Simulation summary

| Formula | Symmetry | Theory | Result |
|---|---|---|---|
| SrMg<sub>2</sub>InSn | No. 107 | HSE06 | calculated band gap E<sub>g</sub> 0.00 eV |
| barium metatantalate | No. 162 | HSE06+BSE | lowest direct exciton binding energy 1.135 eV; energy of the lowest optically active exciton 4.933 eV; refractive index at 589 nm including excitonic effects 2.083 |